HSE06 hybrid DFT run on monoclinic HfO2 (#14), Ni_{Hf} defect, charge -2, spin 1, about C1 symmetry, nucleus: O with 2 Hf at 1.99 to 2.01 Å and 1 Ni at 2.05 Å, 2.05 Å from the atom with the most spin (remark: the sign means little, as η is near 1) finished: quadrupole coupling eQVzz/h of ¹⁷O = -0.84 MHz, field-gradient asymmetry η = 0.96
r²SCAN+rVV10 run on α-cristobalite SiO2(101), θ(F) = 4.9 nm⁻², ligand transfer F* + SiCl3(CH3) → Cl* + SiFCl2(CH3), which hands Cl to a top Si atom (originally bonded to 3 O and 1 F), 1.63 nm^2 surface supercell (remark: not checked against measurements) finished: adsorption energy before reaction (negative if bound) = -0.39 eV, reaction energy (from the separated reactants to the separated products) = 0.02 eV, reaction energy (from the separated reactants to the adsorbed products, before desorption) = -0.28 eV, desorption energy of the gaseous product = 0.30 eV
PW6B95-D3(BJ)//ωB97X-D3(BJ) run on gas-phase abstraction Rh(cod)Cp + H → Rh(cyclo[CH2CH2CHCHCH2CHCHCH])Cp + H2, cod: 1,5-cyclooctadiene (remark: the same calculation in ωB97M-V missed its lab check on transition metals' reaction enthalpies) finished: reaction enthalpy at 298 K = -71.1 kJ/mol
RPBE//rev-vdW-DF2 run on decomposition step of surface-bound cyclic CH(SiI)CHCHCHCH to cyclic CH(Si)CHCHCHCH plus adsorbed I on Co/Si-terminated CoSi(100) finished: activation barrier from the adsorbed reactant = 0.51 eV
binary-encounter-Bethe (BEB) theory on Hartree-Fock orbitals with an ωB97M-V threshold run on gaseous CH2FI, name: fluoroiodomethane (remark: not checked against measurements) finished: total electron-impact ionization cross section at 10 eV = 0.0512 Å², total electron-impact ionization cross section at 12 eV = 0.779 Å², total electron-impact ionization cross section at 15 eV = 2.02 Å², total electron-impact ionization cross section at 20 eV = 3.75 Å², total electron-impact ionization cross section at 30 eV = 6.17 Å², total electron-impact ionization cross section at 50 eV = 8.00 Å²
ωB97X-D3(BJ) run on gaseous CoMe⁺, quartet, cation of: methylcobalt finished: zero-point energy = 0.937 eV, lowest harmonic wavenumber = 545 cm-1, highest harmonic wavenumber = 3168 cm-1
CCSD(T)//PBE0-D3(BJ) run on the gas-phase reaction TaCl4(dmp) → TaCl4 + dmp, dmp: 3-dimethylaminopropyl (remark: not checked against measurements) finished: bond dissociation enthalpy at 298 K = 319.1 kJ/mol
RPBE run on a 2-atom Mn cluster on TiN(111), with a full layer of NH in the places of the next N, lowest form found, unreacted with the surface (remark: the same calculation in r2SCAN+rVV10 missed its lab check; an idealized termination) finished: binding energy per atom against isolated adatoms (positive if bound) = 0.07 eV, energy to detach one atom as an isolated adatom = 0.14 eV, binding energy per atom against free atoms (positive if bound) = 1.61 eV
PBE0-D3(BJ) run on gas-phase reaction AsMe2(SiMe3) → AsMe2 + SiMe3 finished: bond dissociation enthalpy at 298 K = 268.8 kJ/mol, reaction entropy at 298 K and 1 bar = 176 J/(mol K)
RPBE//rev-vdW-DF2 run on Zn(C2H5)(hfac)(a) → Zn(C2H5)(a) + hfac(a) on the copper (111) surface, hfac: hexafluoroacetylacetonate finished: energy of the transition state relative to the gas-phase reactant = 0.66 eV
DFT (PBEsol) run on rhodium cluster (n = 6) on a bare WC(0001) substrate with an tungsten-terminated surface, lowest-lying isomer found, unreacted with the support (remark: the same calculation in r2SCAN+rVV10 missed its lab check; a larger cell may hold a lower, longer shape) finished: binding energy per atom against isolated adatoms (positive if bound) = 0.31 eV, energy to detach one atom as an isolated adatom = 0.64 eV, energy per atom relative to the bulk metal = -0.37 eV, binding energy per atom against free atoms (positive if bound) = 7.04 eV, energy to split into adsorbed clusters of 4 and 2 atoms = 0.84 eV, energy to split into adsorbed clusters of 3 and 3 atoms = 0.70 eV
LAK on r²SCAN geometries run on amorphous In-Ga-Zn-O (In:Ga:Zn = 2:1:1), Zn atom (neighbours O at 1.92, 1.93 and 2.19 Å; H at 1.63 and 1.68 Å; nearest metal Zn at 2.80 Å; 1.63 Å from the defect) at an O vacancy holding two H (charge +1; as two H on metals; the missing O was bonded to 1 In, 1 Ga and 1 Zn; nearest metals Zn at 1.7 Å, Ga at 2.0 Å, In at 2.3 Å, Ga at 2.8 Å and Zn at 3.6 Å) (remark: a learned potential made the glass; the structure isn't a minimum in HSE06; the isotropic part lacks core polarization; this form is never the stable one in HSE06) finished: isotropic ⁶⁷Zn hyperfine coupling = -41.8 MHz, principal ⁶⁷Zn hyperfine value (smallest in size) = -24.6 MHz, principal ⁶⁷Zn hyperfine value (middle in size) = -39.0 MHz, principal ⁶⁷Zn hyperfine value (largest in size) = -61.8 MHz
r²SCAN + Boltzmann transport with a constant relaxation time run on orthorhombic Ca3Tl5 (#63), relaxed using the r2SCAN functional, b the shortest axis and c the longest (remark: this method missed its lab check on Hall coefficients for a constant mean free path; a component's sign depends on the scattering that is assumed) finished: ordinary weak-field Hall coefficient at 295 K (negative if electron-like) (field along a) = -4.78 ×10⁻¹⁰ m³/C, ordinary weak-field Hall coefficient at 295 K (negative if electron-like) (field along b) = 3.28 ×10⁻¹⁰ m³/C, ordinary weak-field Hall coefficient at 295 K (negative if electron-like) (field along c) = -2.13 ×10⁻¹⁰ m³/C, ordinary weak-field Hall coefficient at 295 K (negative if electron-like) (averaged over directions) = -1.21 ×10⁻¹⁰ m³/C
transition-state theory on RPBE with r²SCAN+rVV10's prefactor run on a single Mo adatom on Al(110) (remark: the same calculation in r2SCAN+rVV10 missed its lab check on barriers; the adatom is metastable, as it's lower once it enters or rearranges the surface) finished: rate per path of hopping in the second easiest direction (25 °C) = 2.6e-18 s⁻¹, rate per path of hopping in the second easiest direction (100 °C) = 3.1e-12 s⁻¹, rate per path of hopping in the second easiest direction (250 °C) = 2.7e-05 s⁻¹, rate per path of hopping in the second easiest direction (400 °C) = 0.19 s⁻¹
r2SCAN meta-GGA run on FeAl (Pm-3m), slip by 1/2[11-1] on (112) finished: slip vector length = 2.463 Å
r2SCAN meta-GGA run on monoclinic InGaZnO4 (#10), (Vac_{Zn} + Si_{Ga}) complex, Ga and Zn ordered in rows, charge -1, C1 symmetry, local vibrational mode: the 4th highest of 4 (remark: its lab check passed, but had no case like this) finished: isotope shift of the harmonic wavenumber (³⁰Si in place of ²⁸Si at the defect's Si) = -7.9 cm-1, isotope shift of the harmonic wavenumber (¹⁸O in place of ¹⁶O at an O 1.67 Å from the defect's Si) = -21.9 cm-1
r²SCAN+rVV10 run on Y2O3 bulk (Ia-3), etch reaction 1/2 Y2O3(s) + 3 HCl(g) + pyridine(g) → YCl3(py)(g) + 1.5 H2O(g) (py = pyridine) finished: overall reaction energy per atom removed = -0.45 eV
DFT (PBEsol) run on β-Ga2O3 (#12), Vac_{Ga}-mediated Mg_{Ga} diffusion, path: the lowest for long-range travel along one line, charge -4 (remark: the pair may not be bound; not checked against measurements) finished: migration barrier = 1.91 eV
HSE06 (partly with r²SCAN force constants) + T-matrix and Boltzmann transport run on 3C-SiC, Sc_{Si} defect, q = -1, n_def = 1 × 10²⁰ cm⁻³, no scattering by free carriers (remark: the same calculation in r2SCAN missed its lab check on dopants that give free carriers; the defect's scattering is probably a little low; may not be converged in the phonon mesh; from a small supercell, whose images affect the defect strongly) finished: lattice thermal conductivity at 200 K = 390 W/(m K), lattice thermal conductivity at 400 K = 203 W/(m K), lattice thermal conductivity at 600 K = 142 W/(m K)
one-shot HSE06 on r²SCAN+rVV10 orbitals and geometries run on freestanding (001)-oriented tetragonal Hf0.5Zr0.5O2 (P42/nmc) thin film with a thickness of 8 cation layers, top and bottom each with 2 replacement(s) of one O by 2 F per 26 Å² cell, alternating atomic layers of Hf and Zr, (hkl) in the 3.6 × 3.6 × 5.2 Å setting (remark: not checked against measurements) finished: energy of the crystal that it was cut from relative to the bulk monoclinic (P21/c) phase = 125.5 meV per cation
ωB97M-V/SMD//B3LYP-D4 with no outer waters run on aqueous conversion of [VO(H3SiO4)(OH)2] (tetrahedral, singlet, ligand bound by 1 O, protonated at O ×3) to [VO2(H3SiO4)(H2O)3] (octahedral, singlet, ligand bound by 1 O, protonated at O ×3), balanced by liquid water; ligand, in any protonation state: silicate (remark: not checked against measurements) finished: standard Gibbs energy change at 25 °C = 36.4 kJ/mol
HSE06 hybrid DFT run on α-GeTe, Ni_{i} defect finished: distance from the Ni atom to its nearest neighbour, Ge (charge +1) = 2.56 Å, distance from the Ni atom to its nearest neighbour, Ge (charge 0) = 2.32 Å
DD-r²SCAN + one-dimensional multiphonon theory with HSE06 coupling run on ZnO, (H_{i} + Vac_{O}) complex, net magnetization 1 μB (q = +2), 0 μB (q = +1), metastable geometry for q = +1 (remark: one charge is never the lowest (negative U); the pair isn't bound at some charges; near or past the s-wave limit, so it only shows fast capture; such values missed their lab check badly, and real capture can be far faster) finished: direct multiphonon capture cross-section at 300 K (electron capture at charge +2) = 2.1e-14 cm²
r2SCAN meta-GGA run on a-InGaO (In:Ga = 3:1), O atom (bonded to 3 In and 1 Ga; 3.29 Å from the defect) at interstitial H (charge -1; as a hydroxyl; nearest metals In at 2.6 Å, In at 2.7 Å, In at 2.8 Å, In at 2.9 Å and In at 3.1 Å) (remark: such values missed their lab check; a learned potential made the glass; it may ionize in a larger cell; metals trap two of the electrons, and in HSE06 such forms are almost never as stable as charge +1) finished: quadrupole coupling C_Q of ¹⁷O = 1.76 MHz, field-gradient asymmetry η = 0.47
r2SCAN meta-GGA run on a-InZnO (In:Zn = 5:1), O atom (bonded to 4 In; 2.52 Å from the defect) at an O vacancy holding two H (charge 0; as two H on metals; the missing O was bonded to 3 In; nearest metals In at 2.0 Å, In at 2.1 Å, In at 2.3 Å, In at 2.8 Å and In at 3.3 Å) (remark: not checked against measurements; a learned potential made the glass; with the core hole its sign may differ) finished: initial-state O 1s binding-energy shift (relative to its element's mean in the defect-free film) = 0.01 eV, initial-state O 1s binding-energy shift (relative to the same atom without the defect) = 0.11 eV
r²SCAN on r²SCAN+rVV10 geometries run on RuAl(110) (clean surface), C atom (in C2H5; bonded to 2 H and C, and to 2 Ru of the surface) of reacted ZnEt2 (split into C2H5Zn (on Ru) and C2H5 (on Ru)), areal coverage of 1.00 per square nanometer (remark: other products may be lower) finished: Bader charge of C (ground state) = -0.38 e, Bader charge of C (with the core hole, counting its charge) = -1.19 e, adsorbate's gain of Bader electrons with the core hole (which overstates the charge transfer) = 0.75
PBE0-D3(BJ)//ωB97X-D3(BJ) run on prereaction complex for gas-phase formation of Rh(NH2NH)(PF3)2 and HCl from RhCl(PF3)2 and N2H4 by protonolysis, spin multiplicity 1 (remark: not checked against measurements) finished: enthalpy at 298 K relative to the separated reactants = -155.4 kJ/mol
ωB97M-V//ωB97X-D3(BJ) run on gaseous As(NCO)3, name: tris(isocyanato)arsine finished: change in the cation's energy on relaxing from the neutral's geometry = -0.66 eV
rev-vdW-DF2 run on solid Ga(C9H19N)(C3HF6O)3 (C9H19N has SMILES CC1(C)CCCC(C)(C)N1, C3HF6O has SMILES [O-]C(C(F)(F)F)C(F)(F)F), hypothetical molecular crystal built by substitution into the In analogue's structure, P21/c, 4 f.u. per primitive cell finished: mean Ga-O bond length = 1.846 Å, mean Ga-N bond length = 2.034 Å, shortest intermolecular F-H contact = 2.29 Å, shortest intermolecular F-F contact = 2.83 Å, shortest intermolecular H-H contact = 2.40 Å
PBE0-D3(BJ) on r²SCAN+rVV10 geometries run on B- and P-doped silica glass with B:P:Si = 3:2:14 (simulated as Si28B6P4O75), reaction B-O + NH3 → B-NH2 + H-O of one molecule with one B-O bond, site-averaged over 3 representative bonds (remark: barely checked against measurements; the glass is a bond-switching model; probably about 0.2 eV too low, to judge by coupled cluster on molecules; at some sites it includes the molecule's move from another atom, where it may react more easily) finished: activation barrier (from the molecule's lowest state beside the bond) = 1.75 eV
r²SCAN+rVV10 run on rutile-structured TiO2, film orientation: (111), biaxial strain: +2%, SG: C2, axes: ideal rutile cell, a ≤ b (remark: this method missed its lab check; functionals give different space groups; r2SCAN+rVV10 missed a lab check of how strain shifts anatase's soft mode; undoped rutile TiO2 comes out much too soft) finished: soft-mode frequency along a = 73 cm-1, soft-mode frequency along b = 73 cm-1, soft-mode frequency along c = 73 cm-1, soft-mode share of the ionic permittivity along a = 0.36, soft-mode share of the ionic permittivity along b = 0.36, soft-mode share of the ionic permittivity along c = 0.20
DD-r²SCAN run on corundum (Al2O3), P_{Al} defect, net magnetization 1 μB (q = +1), 0 μB (q = 0) (remark: one charge is never the lowest (negative U)) finished: mass-weighted displacement ΔQ between the charge states (+1/0) = 1.70 amu^½ Å, largest displacement of an atom between the charge states (+1/0) = 0.14 Å